First-principles data

HSE06 (relaxed in HSE06) gives amorphous indium gallium zinc oxide (In:Ga:Zn = 2:1:1 in atomic ratio) with interstitial hydrogen (simulation cell of 171 atoms, sample ID 1) (remark: a learned potential made the glass; not checked against measurements; the RPA puts such levels lower in energy) a (+1/-1) transition level below the conduction band minimum (most stable site for each charge state, hydride only for charge -1) of -0.88 eV and an energy separation E_C − E_T for the +1/-1 transition between the lowest-energy sites of the two charge states of -0.54 eV.